Relaxed structures from a DFT study of interstitial H near the interface of amorphous Al2O3 on β-Ga2O3(-201)

They can include metastable forms and reference structures, such as a clean host or a free molecule. Learned potentials proposed many of the starting structures, and made any amorphous part.

A periodic cell (Al48Ga60HO162, charge +1), relaxed in HSE06:
271
Lattice="10.5862 0 0 0.3246 10.5813 0 0 0 25.3893" pbc="T T T"
Al 0.515 9.902 0.017
Ga 6.015 8.653 0.094
Ga 3.725 6.634 0.228
Ga 9.923 2.236 0.332
Ga 7.884 0.119 0.423
Ga 1.751 4.222 0.371
O 3.429 4.831 0.801
O 5.493 6.922 0.768
O 1.042 2.656 1.017
O 0.466 5.494 1.035
O 7.649 9.048 1.002
O 8.44 6.102 1.149
O 4.802 9.94 1.086
O 9.64 0.451 1.152
O 3.912 1.885 1.24
O 6.231 4.002 1.172
O 6.7 1.414 1.257
O 2.647 7.674 1.276
O 10.523 8.477 1.305
O 1.883 10.411 1.304
O 8.809 3.36 1.367
Ga 6.472 5.868 2.028
Ga 4.362 3.748 2.088
Ga 2.101 1.596 2.212
Ga 1.067 7.175 2.234
Ga 8.722 8.011 2.179
Ga 3.239 9.265 2.159
Ga 5.081 0.783 2.43
Ga 7.287 2.886 2.498
Ga 9.383 4.937 2.472
Ga 10.87 10.101 2.614
O 2.773 3.207 3.147
O 4.947 5.309 3.122
O 7.14 7.356 3.139
O 9.909 6.709 3.246
O 3.33 0.377 3.292
O 5.518 2.516 3.331
O 7.678 4.631 3.352
O 2.089 6.025 3.417
O 4.31 8.179 3.404
O 1.504 8.829 3.402
O 9.275 9.451 3.433
O 0.641 1.081 3.457
O 10.533 3.913 3.534
O 6.48 10.244 3.496
O 8.349 1.756 3.594
Ga 3.793 6.497 3.955
Ga 6.004 8.529 4.01
Ga 10.028 2.257 4.15
Ga 1.664 4.356 4.052
Ga 7.811 0.096 4.155
Ga 3.177 0.539 5.149
Ga 9.739 6.904 5.12
Ga 5.362 2.666 5.192
Ga 7.545 4.789 5.205
Ga 1.366 8.975 5.241
O 4.878 0.977 5.7
O 7.06 3.101 5.731
O 9.253 5.227 5.702
O 0.831 7.302 5.726
O 3.05 9.453 5.741
O 4.207 3.859 5.937
O 1.476 4.505 5.915
O 6.394 5.982 5.94
O 3.651 6.626 5.856
O 8.594 8.077 5.943
O 5.85 8.727 5.888
O 7.672 0.277 5.99
O 2.044 1.732 5.959
O 9.86 2.41 5.989
O 10.78 10.187 5.982
Ga 4.826 5.411 6.933
Ga 1.873 6.261 6.94
Ga 4.074 8.381 6.935
Ga 0.483 1.161 6.985
Ga 8.081 2.055 7.005
Ga 2.652 3.278 6.962
Ga 10.265 4.17 6.974
Ga 7.029 7.519 6.95
Ga 9.211 9.616 6.983
Ga 6.231 10.511 6.966
O 2.491 7.815 7.947
O 9.288 0.811 7.997
O 6.509 1.485 7.989
O 0.888 2.937 7.987
O 8.693 3.612 7.989
O 3.066 5.057 7.97
O 0.315 5.697 7.987
O 5.242 7.161 7.965
O 7.427 9.264 7.985
O 4.685 9.929 7.97
O 1.516 0.1 8.226
O 3.687 2.223 8.204
O 5.856 4.356 8.202
O 8.051 6.457 8.207
O 10.239 8.558 8.223
Ga 3.213 0.541 8.769
Ga 5.364 2.686 8.779
Ga 7.539 4.797 8.791
Ga 9.742 6.882 8.78
Ga 1.35 8.999 8.768
Ga 9.149 0.956 9.848
Ga 0.743 3.095 9.842
Ga 2.907 5.21 9.828
Ga 5.103 7.316 9.826
Ga 7.291 9.405 9.844
O 0.249 1.419 10.407
O 2.432 3.534 10.406
O 4.591 5.654 10.414
O 6.789 7.737 10.416
O 8.972 9.866 10.413
O 5.805 0.032 10.616
O 3.08 0.704 10.634
O 7.987 2.147 10.62
O 5.227 2.832 10.642
O 10.146 4.29 10.595
O 9.593 7.044 10.648
O 3.942 8.508 10.604
O 1.19 9.161 10.632
O 7.401 4.936 10.656
O 1.763 6.392 10.663
Ga 1.276 0.353 11.639
Ga 6.417 1.562 11.619
Ga 8.621 3.708 11.62
Ga 10.742 5.83 11.648
Ga 2.381 7.955 11.632
Ga 4.574 10.046 11.627
Ga 3.476 2.47 11.668
Ga 5.605 4.606 11.678
Ga 7.809 6.684 11.706
Ga 10.004 8.814 11.666
O 1.91 1.887 12.631
O 6.859 3.317 12.612
O 8.438 8.249 12.645
O 10.605 10.38 12.636
O 4.701 1.285 12.746
O 4.042 4.051 12.673
O 6.229 6.123 12.683
O 2.811 9.697 12.665
O 1.159 4.733 12.807
O 9.003 5.457 12.767
O 0.602 7.608 12.759
O 5.602 8.992 12.844
O 7.415 0.54 12.906
O 9.614 2.663 12.87
O 3.383 6.942 12.919
Ga 2.816 5.263 13.316
Ga 9.115 0.991 13.399
Ga 0.735 3.058 13.396
Ga 5.089 7.337 13.442
Ga 7.289 9.42 13.426
H 6.88 3.256 13.576
Al 2.743 9.841 14.429
Al 4.661 1.395 14.556
Al 8.952 5.54 14.596
Al 0.467 7.73 14.555
O 4.385 10.323 14.965
O 1.221 0.326 15.149
O 2.589 5.177 15.138
O 10.601 6.081 15.094
O 2.08 8.33 15.121
O 0.655 2.978 15.229
O 9.002 1.077 15.254
O 6.194 1.995 15.278
O 3.409 2.445 15.306
O 8.43 3.976 15.279
O 7.916 6.842 15.255
O 5.223 7.533 15.274
O 7.183 9.592 15.272
O 9.927 8.853 15.381
O 5.442 4.749 15.555
Al 3.799 4.121 15.86
Al 1.793 1.781 16.019
Al 6.359 6.376 16.066
Al 5.469 9.174 16.115
Al 7.212 0.734 16.18
Al 9.581 2.808 16.219
Al 10.472 10.434 16.163
Al 6.755 3.614 16.273
Al 1.18 5.307 16.337
Al 8.444 8.318 16.386
Al 2.273 8.375 16.915
O 5.589 0.108 17.135
O 0.06 1.441 17.15
O 7.896 2.421 17.206
O 10.521 4.251 17.222
O 7.133 5.267 17.231
O 3.877 9.082 17.238
O 8.659 10.222 17.245
O 1.461 6.835 17.301
O 6.676 7.976 17.29
O 2.935 4.252 17.395
O 0.99 9.518 17.442
O 2.56 1.085 17.549
O 9.318 7.216 17.697
Al 4.012 0.132 17.932
O 5.562 3.39 17.92
Al 1.027 0.469 18.309
Al 8.323 5.871 18.326
Al 4.098 4.045 18.665
Al 0.349 7.396 18.692
Al 7.873 0.283 18.893
Al 7.079 3.205 18.931
Al 10.328 4.074 18.948
O 8.57 4.226 19.122
Al 6.649 8.131 19.094
O 6.745 1.541 19.428
O 4.324 5.518 19.603
O 10.748 5.726 19.558
O 2.162 7.827 19.626
O 4.322 0.359 19.69
O 7.515 6.668 19.69
O 4.958 8.251 19.691
O 7.65 9.404 19.73
O 0.566 2.8 19.816
O 9.259 0.563 19.875
O 10.373 8.515 19.95
O 1.248 0.103 19.955
O 3.603 2.892 19.955
Al 3.656 7.072 20.101
Al 5.194 1.9 20.28
O 6.061 3.671 20.587
Al 2.044 3.01 20.774
Al 1.31 9.028 20.85
Al 4.433 9.593 20.784
Al 10.618 1.185 20.925
Al 9.146 9.49 20.92
Al 5.201 5.208 21.21
Al 0.41 5.772 21.305
Al 8.078 6.419 21.371
O 1.774 4.615 21.602
O 9.331 5.167 21.837
O 4.174 6.732 21.782
O 2.964 9.336 21.779
O 1.645 1.786 21.93
O 8.725 7.942 21.938
O 10.673 10.169 21.937
O 5.458 1.462 21.997
O 0.981 7.263 22.009
O 5.6 9.255 22.049
O 6.499 6.153 22.052
O 9.553 2.144 22.213
O 8.202 10.478 22.303
O 4.413 4.234 22.547
Al 6.54 10.577 22.733
Al 5.547 7.568 22.804
Al 5.678 3.019 22.863
Al 8.964 3.668 22.897
Al 2.797 4.726 23.078
Al 9.317 0.588 23.216
O 7.251 3.632 23.468
Al 3.157 9.364 23.567
Al 1.801 1.691 23.663
Al 1.056 7.309 23.74
Al 8.69 8.225 23.687
O 6.97 7.912 23.967
O 3.11 0.493 24.088
O 2.181 3.389 24.085
O 2.311 6.074 24.162
O 9.937 6.982 24.237
O 4.332 8.113 24.162
O 0.296 0.991 24.334
O 1.586 8.896 24.271
O 9.809 4.088 24.407
O 9.47 9.677 24.393
O 5.334 2.378 24.471
O 6.232 10.453 24.477
O 8.309 1.621 24.66
Al 4.532 0.91 25.171
Al 6.899 2.83 25.213
Al 9.639 5.607 25.298

A periodic cell (Al48Ga60HO162, charge +1), relaxed in HSE06:
271
Lattice="10.5862 0 0 0.3246 10.5813 0 0 0 25.3893" pbc="T T T"
Al 0.46 9.927 0.026
Ga 5.971 8.678 0.115
Ga 3.673 6.654 0.213
Ga 9.875 2.248 0.35
Ga 7.834 0.138 0.423
Ga 1.685 4.231 0.433
O 3.371 4.851 0.817
O 5.445 6.94 0.775
O 7.603 9.073 1.031
O 0.986 2.666 1.079
O 0.394 5.509 1.069
O 4.763 9.947 1.106
O 9.593 0.461 1.176
O 3.884 1.903 1.239
O 6.208 4.008 1.157
O 8.39 6.127 1.167
O 6.652 1.426 1.265
O 2.614 7.684 1.293
O 10.488 8.488 1.316
O 1.847 10.422 1.319
O 8.823 3.377 1.422
Ga 6.455 5.884 2.007
Ga 4.34 3.758 2.076
Ga 2.077 1.598 2.227
Ga 1.038 7.184 2.243
Ga 8.691 8.023 2.181
Ga 3.216 9.273 2.157
Ga 5.071 0.789 2.41
Ga 7.272 2.895 2.474
Ga 9.383 4.942 2.473
Ga 10.845 10.107 2.624
O 4.938 5.309 3.115
O 7.118 7.359 3.147
O 2.764 3.209 3.159
O 3.319 0.384 3.298
O 5.509 2.521 3.335
O 9.896 6.712 3.261
O 7.67 4.632 3.36
O 2.072 6.03 3.436
O 4.287 8.188 3.424
O 1.486 8.83 3.41
O 0.626 1.075 3.484
O 9.256 9.45 3.45
O 6.453 10.257 3.518
O 8.323 1.768 3.612
O 10.522 3.93 3.579
Ga 3.786 6.493 3.943
Ga 5.989 8.534 4.003
Ga 10.011 2.263 4.143
Ga 1.661 4.355 4.062
Ga 7.795 0.102 4.151
Ga 3.208 0.514 5.149
Ga 9.767 6.878 5.128
Ga 5.394 2.64 5.188
Ga 7.577 4.761 5.202
Ga 1.391 8.952 5.244
O 4.901 0.96 5.73
O 9.274 5.208 5.736
O 0.857 7.28 5.747
O 7.082 3.083 5.765
O 3.073 9.432 5.758
O 1.512 4.481 5.936
O 3.681 6.596 5.863
O 5.875 8.699 5.896
O 7.697 0.257 5.999
O 2.087 1.701 5.987
O 9.893 2.387 6
O 4.249 3.826 5.967
O 6.433 5.946 5.967
O 8.627 8.049 5.961
O 10.81 10.159 5.999
Ga 4.867 5.379 6.937
Ga 1.913 6.231 6.946
Ga 7.066 7.49 6.949
Ga 4.112 8.343 6.928
Ga 0.516 1.132 6.981
Ga 8.12 2.023 7.008
Ga 2.694 3.247 6.971
Ga 10.311 4.141 6.979
Ga 9.244 9.588 6.982
Ga 6.269 10.48 6.968
O 9.326 0.784 8.009
O 6.556 1.447 8.015
O 0.943 2.908 8.007
O 8.751 3.568 8.009
O 3.117 5.025 7.992
O 0.362 5.662 8.003
O 5.285 7.12 7.977
O 2.538 7.778 7.955
O 7.466 9.235 7.993
O 4.73 9.884 7.976
O 1.548 0.069 8.231
O 3.726 2.2 8.245
O 5.897 4.329 8.244
O 8.093 6.434 8.224
O 10.276 8.532 8.231
Ga 3.253 0.498 8.735
Ga 5.416 2.648 8.788
Ga 7.6 4.762 8.767
Ga 9.79 6.853 8.776
Ga 1.392 8.961 8.756
Ga 2.989 5.165 9.843
Ga 5.19 7.256 9.831
Ga 7.358 9.378 9.85
Ga 9.208 0.92 9.858
Ga 0.824 3.042 9.858
O 0.32 1.365 10.416
O 6.871 7.698 10.425
O 9.043 9.823 10.422
O 2.521 3.492 10.46
O 4.671 5.596 10.459
O 5.875 0.006 10.63
O 3.145 0.624 10.612
O 10.249 4.234 10.635
O 7.509 4.888 10.65
O 4.024 8.432 10.618
O 1.266 9.092 10.625
O 8.049 2.117 10.651
O 5.284 2.806 10.682
O 1.847 6.338 10.677
O 9.679 6.995 10.652
Ga 1.351 0.273 11.628
Ga 3.536 2.321 11.595
Ga 5.803 4.558 11.603
Ga 2.458 7.893 11.642
Ga 4.659 9.961 11.614
Ga 6.502 1.531 11.669
Ga 8.708 3.654 11.651
Ga 0.261 5.775 11.667
Ga 7.918 6.654 11.702
Ga 10.093 8.743 11.655
O 2.002 1.817 12.618
O 10.715 10.285 12.626
O 4.735 1.219 12.731
O 6.911 3.306 12.746
O 6.338 6.072 12.671
O 8.543 8.184 12.663
O 2.886 9.62 12.657
O 9.729 2.576 12.84
O 4.141 4.05 12.779
O 1.296 4.679 12.847
O 9.128 5.414 12.756
O 0.692 7.535 12.787
O 5.704 8.923 12.833
O 7.535 0.45 12.85
O 3.472 6.891 12.95
Ga 9.236 0.896 13.361
Ga 0.839 2.992 13.396
Ga 5.189 7.279 13.447
Ga 7.387 9.356 13.428
Ga 2.839 5.306 13.534
H 4.641 3.846 13.586
Al 2.788 9.718 14.433
Al 4.678 1.172 14.547
Al 6.944 3.334 14.558
Al 9.156 5.493 14.582
Al 0.544 7.656 14.607
O 4.448 10.121 14.928
O 6.309 1.728 14.989
O 1.3 0.243 15.13
O 8.58 3.871 15.057
O 0.203 5.975 15.105
O 9.094 0.975 15.191
O 0.756 2.912 15.219
O 5.653 4.468 15.162
O 2.151 8.229 15.162
O 2.884 5.05 15.305
O 8.017 6.66 15.295
O 5.348 7.346 15.293
O 7.268 9.475 15.264
O 3.539 2.304 15.352
O 9.973 8.758 15.409
Al 6.442 6.041 15.884
Al 1.852 1.696 16.012
Al 7.306 0.665 16.132
Al 9.653 2.73 16.217
Al 4.044 3.871 16.158
Al 5.562 9.033 16.171
Al 10.495 10.354 16.185
Al 8.45 8.29 16.439
Al 1.351 5.156 16.485
O 5.624 0.12 17.039
O 7.961 2.28 17.021
Al 2.326 8.31 16.977
O 0.115 1.375 17.118
O 10.485 4.167 17.192
O 3.945 9.031 17.248
O 6.745 8.074 17.341
O 8.711 10.211 17.25
O 6.925 5.229 17.356
O 1.487 6.783 17.351
O 1.036 9.469 17.445
O 2.606 1.021 17.539
O 2.653 4.167 17.451
O 5.088 3.52 17.678
O 9.297 7.179 17.702
Al 4.087 0.118 17.918
Al 6.975 3.388 18.084
Al 1.076 0.428 18.292
Al 8.187 5.934 18.348
Al 0.315 7.399 18.707
Al 7.782 0.502 18.849
Al 3.809 4.109 18.757
Al 10.202 4.094 18.927
O 8.449 4.246 18.962
O 6.622 1.893 19.148
Al 6.615 8.249 19.121
O 10.688 5.731 19.562
O 2.097 7.895 19.617
O 4.366 0.427 19.66
O 4.163 5.557 19.675
O 7.464 6.779 19.716
O 4.911 8.33 19.71
O 7.537 9.604 19.717
O 9.131 0.667 19.905
O 0.448 2.86 19.86
O 10.296 8.572 19.921
O 1.156 0.164 19.957
O 3.472 2.918 20.007
Al 3.597 7.17 20.131
Al 5.213 2.048 20.278
Al 1.922 3.05 20.826
Al 1.225 9.092 20.847
Al 4.408 9.701 20.798
Al 10.516 1.257 20.915
Al 9.056 9.581 20.881
O 5.798 3.702 20.961
Al 5.022 5.285 21.348
Al 0.313 5.801 21.313
Al 7.978 6.473 21.394
O 1.655 4.642 21.669
O 9.229 5.213 21.834
O 4.086 6.849 21.808
O 2.909 9.409 21.762
O 8.643 8.006 21.919
O 10.595 10.219 21.923
O 5.407 1.455 21.969
O 1.552 1.808 21.958
O 0.9 7.303 21.999
O 6.4 6.225 22.076
O 5.535 9.305 22.084
O 9.482 2.188 22.244
O 8.141 10.514 22.334
Al 6.155 0.049 22.753
Al 5.599 3.115 22.759
O 4.281 4.389 22.762
Al 5.479 7.632 22.827
Al 8.88 3.715 22.906
Al 9.257 0.628 23.223
Al 2.641 4.745 23.167
O 7.181 3.678 23.488
Al 3.099 9.395 23.555
Al 1.727 1.706 23.681
Al 0.973 7.357 23.732
Al 8.622 8.286 23.666
O 6.914 7.959 23.984
O 3.045 0.518 24.099
O 2.049 3.396 24.146
O 2.188 6.118 24.213
O 9.86 7.031 24.237
O 4.262 8.145 24.186
O 1.523 8.936 24.262
O 0.231 1.014 24.362
O 5.263 2.399 24.404
O 9.735 4.137 24.414
O 9.413 9.714 24.408
O 6.185 10.484 24.503
O 8.255 1.659 24.685
Al 4.48 0.956 25.144
Al 6.809 2.859 25.143
Al 9.578 5.65 25.297

A periodic cell (Al48Ga60HO162, net moment 1 μB), relaxed in HSE06:
271
Lattice="10.5862 0 0 0.3246 10.5813 0 0 0 25.3893" pbc="T T T"
Al 0.464 9.938 0.027
Ga 5.973 8.685 0.115
Ga 3.676 6.66 0.217
Ga 7.835 0.145 0.42
Ga 9.877 2.253 0.351
Ga 1.687 4.237 0.441
O 3.374 4.856 0.822
O 5.448 6.943 0.774
O 7.607 9.079 1.029
O 0.987 2.671 1.081
O 0.398 5.516 1.071
O 4.767 9.953 1.107
O 9.596 0.466 1.176
O 3.886 1.908 1.242
O 6.21 4.015 1.162
O 8.394 6.133 1.168
O 6.654 1.432 1.266
O 2.615 7.69 1.294
O 10.491 8.492 1.317
O 1.849 10.426 1.321
O 8.819 3.383 1.418
Ga 6.454 5.888 2.011
Ga 4.341 3.761 2.081
Ga 2.077 1.601 2.23
Ga 1.041 7.189 2.249
Ga 8.692 8.027 2.182
Ga 3.219 9.277 2.162
Ga 5.071 0.792 2.415
Ga 7.272 2.899 2.479
Ga 9.381 4.946 2.477
Ga 10.846 10.108 2.626
O 4.938 5.313 3.116
O 7.118 7.364 3.143
O 2.763 3.213 3.156
O 3.318 0.386 3.299
O 5.508 2.524 3.335
O 9.896 6.714 3.263
O 7.67 4.635 3.362
O 2.076 6.029 3.431
O 4.29 8.186 3.42
O 1.486 8.832 3.413
O 9.256 9.452 3.447
O 0.624 1.079 3.48
O 6.457 10.255 3.511
O 8.326 1.766 3.603
O 10.524 3.929 3.571
Ga 3.787 6.495 3.953
Ga 5.989 8.535 4.01
Ga 10.01 2.264 4.147
Ga 1.661 4.356 4.067
Ga 7.795 0.102 4.154
Ga 9.766 6.874 5.134
Ga 3.204 0.513 5.156
Ga 5.388 2.64 5.194
Ga 7.571 4.761 5.209
Ga 1.391 8.948 5.252
O 4.904 0.952 5.715
O 9.274 5.201 5.727
O 0.861 7.272 5.74
O 3.077 9.425 5.748
O 7.083 3.076 5.751
O 1.508 4.478 5.933
O 3.679 6.596 5.863
O 5.875 8.7 5.896
O 7.698 0.249 5.995
O 2.075 1.703 5.973
O 9.883 2.382 5.997
O 4.239 3.829 5.954
O 6.425 5.95 5.96
O 8.624 8.045 5.959
O 10.807 10.157 5.992
Ga 4.861 5.376 6.944
Ga 4.108 8.346 6.939
Ga 0.514 1.128 6.988
Ga 8.117 2.02 7.011
Ga 2.688 3.244 6.974
Ga 10.301 4.135 6.984
Ga 1.912 6.226 6.954
Ga 7.063 7.485 6.959
Ga 9.243 9.584 6.988
Ga 6.264 10.476 6.971
O 2.533 7.778 7.95
O 9.324 0.774 8.005
O 6.552 1.441 7.995
O 0.927 2.897 7.995
O 8.737 3.57 8.003
O 3.113 5.02 7.988
O 0.357 5.656 7.993
O 5.284 7.123 7.976
O 7.466 9.226 7.991
O 4.721 9.889 7.973
O 1.553 0.057 8.222
O 3.731 2.181 8.209
O 5.901 4.314 8.216
O 8.095 6.42 8.219
O 10.283 8.518 8.22
Ga 3.248 0.499 8.765
Ga 5.411 2.637 8.78
Ga 7.586 4.756 8.793
Ga 9.791 6.844 8.782
Ga 1.393 8.956 8.775
Ga 5.178 7.251 9.84
Ga 9.21 0.899 9.863
Ga 0.803 3.033 9.856
Ga 2.988 5.143 9.858
Ga 7.359 9.362 9.854
O 0.321 1.347 10.403
O 2.504 3.459 10.4
O 4.683 5.581 10.424
O 6.871 7.679 10.412
O 9.051 9.797 10.41
O 3.134 0.627 10.627
O 8.052 2.099 10.631
O 5.304 2.757 10.643
O 10.23 4.227 10.63
O 9.685 6.98 10.649
O 4.019 8.428 10.63
O 1.268 9.08 10.635
O 6.199 10.564 10.617
O 7.483 4.887 10.664
O 1.841 6.329 10.67
Ga 1.361 0.274 11.634
Ga 8.682 3.642 11.65
Ga 4.65 9.982 11.629
Ga 6.495 1.517 11.655
Ga 3.535 2.399 11.671
Ga 5.699 4.487 11.658
Ga 0.275 5.752 11.692
Ga 7.938 6.633 11.656
Ga 2.46 7.865 11.668
Ga 10.099 8.735 11.672
O 1.985 1.807 12.633
O 4.138 3.958 12.648
O 8.529 8.166 12.648
O 10.708 10.29 12.621
O 4.74 1.169 12.719
O 6.928 3.278 12.712
O 6.312 6.084 12.663
O 2.884 9.602 12.671
O 7.535 0.433 12.836
O 9.72 2.576 12.837
O 9.139 5.416 12.756
O 0.691 7.533 12.787
O 5.697 8.908 12.827
O 1.314 4.664 12.851
O 3.467 6.83 12.954
Ga 9.224 0.901 13.361
Ga 0.825 2.996 13.405
Ga 7.38 9.344 13.422
Ga 2.977 5.132 13.469
Ga 5.14 7.298 13.476
H 7.03 5.388 13.778
Al 2.803 9.724 14.443
Al 4.693 1.208 14.534
Al 6.897 3.43 14.527
Al 9.108 5.48 14.601
Al 0.562 7.625 14.61
O 4.465 10.143 14.933
O 6.322 1.78 14.993
O 1.305 0.23 15.148
O 8.582 3.836 15.111
O 10.763 5.958 15.112
O 9.097 0.97 15.193
O 0.751 2.891 15.228
O 2.172 8.225 15.158
O 5.609 4.494 15.264
O 2.862 5.019 15.27
O 5.373 7.361 15.305
O 7.271 9.498 15.255
O 3.534 2.288 15.375
O 8.056 6.711 15.377
O 10.001 8.751 15.406
Al 6.46 6.037 15.899
Al 1.864 1.692 16.014
Al 7.322 0.679 16.11
Al 4.048 3.878 16.136
Al 9.66 2.718 16.23
Al 5.586 9.053 16.172
Al 10.508 10.345 16.179
Al 1.361 5.152 16.453
Al 8.475 8.3 16.453
Al 2.346 8.307 16.964
O 5.646 0.136 17.05
O 0.119 1.359 17.128
O 7.99 2.225 17.102
O 10.506 4.159 17.2
O 8.731 10.191 17.234
O 1.506 6.783 17.345
O 3.959 9.042 17.25
O 6.942 5.236 17.384
O 6.757 8.098 17.352
O 2.672 4.189 17.45
O 1.048 9.45 17.459
O 2.609 1.021 17.552
O 5.101 3.502 17.709
O 9.319 7.195 17.733
Al 4.101 0.134 17.914
Al 6.979 3.393 18.099
Al 1.084 0.416 18.292
Al 8.205 5.947 18.361
Al 0.337 7.416 18.701
Al 7.804 0.548 18.811
Al 3.822 4.118 18.752
Al 10.221 4.107 18.927
O 8.469 4.26 18.982
Al 6.634 8.277 19.12
O 6.633 1.912 19.187
O 10.712 5.743 19.568
O 2.111 7.904 19.631
O 4.37 0.442 19.664
O 4.177 5.565 19.684
O 7.473 6.802 19.723
O 4.927 8.345 19.718
O 7.556 9.638 19.705
O 9.147 0.683 19.895
O 0.457 2.874 19.874
O 10.313 8.585 19.93
O 1.168 0.174 19.962
O 3.481 2.94 20.022
Al 3.615 7.18 20.128
Al 5.216 2.065 20.283
Al 1.932 3.066 20.832
Al 1.236 9.105 20.848
Al 4.415 9.716 20.797
Al 10.525 1.273 20.908
Al 9.063 9.606 20.862
O 5.806 3.718 20.984
Al 0.324 5.816 21.314
Al 5.03 5.299 21.355
Al 7.986 6.492 21.394
O 1.661 4.655 21.682
O 9.237 5.233 21.842
O 4.096 6.866 21.812
O 2.917 9.425 21.769
O 8.649 8.027 21.919
O 10.601 10.239 21.924
O 5.403 1.471 21.98
O 1.564 1.822 21.964
O 0.907 7.314 22.01
O 6.411 6.24 22.083
O 5.54 9.321 22.088
O 9.49 2.205 22.247
O 8.146 10.533 22.334
Al 6.161 0.066 22.752
Al 5.605 3.131 22.767
O 4.29 4.411 22.781
Al 5.487 7.647 22.825
Al 8.887 3.732 22.906
Al 9.265 0.641 23.216
Al 2.647 4.758 23.176
O 7.19 3.691 23.498
Al 3.107 9.408 23.557
Al 1.734 1.718 23.684
Al 0.979 7.369 23.738
Al 8.628 8.3 23.662
O 6.921 7.972 23.986
O 3.052 0.53 24.107
O 2.055 3.406 24.155
O 2.196 6.132 24.221
O 9.865 7.045 24.243
O 4.271 8.16 24.191
O 1.531 8.948 24.267
O 0.237 1.025 24.366
O 5.27 2.413 24.413
O 9.743 4.15 24.416
O 9.419 9.726 24.407
O 6.194 10.497 24.505
O 8.261 1.668 24.688
Al 4.489 0.968 25.147
Al 6.819 2.871 25.149
Al 9.584 5.661 25.298
